Computed values

| crystal | symmetry | case | lab value | method | result |
|---|---|---|---|---|---|
| Ba2TiSnO6 | P4/mmm | -0.5% biaxial strain in the (001) plane | - | PET-OMat-S (machine-learned potential) | volume per atom 13.8 Å³/atom |
| GeSiCSn | R3m | - | - | r2SCAN | computed VBM–CBM gap 0.00 eV |
| WMoAl10 | P312 | +2% biaxial strain in the (0001) plane | - | EAM (force field) | strain energy 4.454 meV atom⁻¹; mean in-plane stress σ_∥ (positive = tensile) 1.849 GPa |
| zinc-blende GaN | F-43m | - | band gap 3.3 eV (zincblende, extrapolated to 0 K) | LDA | computed VBM–CBM gap 1.79 eV |